compound	system	method	remark	E_seg at the most stable site vs. the same site type in bulk CoSi2 (negative if bound) [eV]
interstitial O at the Σ11 (113)[1-10] symmetric tilt grain boundary in fluorite CoSi2	1.07 solute atoms per nm²	PBEsol	not checked against measurements	-1.12